DFT results

cubic Ta6PdPt (space group Pm-3, cubic); r2SCAN; atomic volume: 17 Å³/atom
Pb2CdSeTe2 (space group I4/mmm); PET-OMat-S (machine-learned potential); atomic volume: 32 Å³/atom